According to r2SCAN+rVV10, orthorhombic GaHfF<sub>7</sub> (Fddd, no. 70) has a volume of 12 Å³ per atom.

According to r2SCAN+rVV10, rhombohedral BiMoO<sub>3</sub> (R3c, no. 161) has a volume of 13 Å³ per atom.

At the r2SCAN+U level, monoclinic Fe<sub>5</sub>O<sub>8</sub> (P2<sub>1</sub>/c, no. 14) shows a formation energy of -1.6 eV per atom.

At the r2SCAN level, cubic La<sub>4</sub>Nb<sub>6</sub>O<sub>19</sub> (I23, no. 197) shows a formation energy of -3.2 eV per atom.

According to r2SCAN, the (001) facet of orthorhombic YCo<sub>2</sub>Cu<sub>3</sub> (Pmma, no. 51) has a surface energy of 1.6 J/m².

According to r2SCAN+rVV10, hexagonal ZrTe<sub>2</sub> (P6<sub>3</sub>/mmc, no. 194) has a bulk modulus of 29 GPa.

According to G0W0 from r2SCAN, before the exciton, monoclinic Na<sub>2</sub>TeO<sub>3</sub> (P2<sub>1</sub>/c, no. 14) has a calculated band gap by G0W0, before the exciton of 5.72 eV.

According to r2SCAN, the (011) facet of orthorhombic Sc<sub>6</sub>Hf<sub>2</sub>H<sub>15</sub> (Imm2, no. 44) has a surface energy of 1.0 J/m².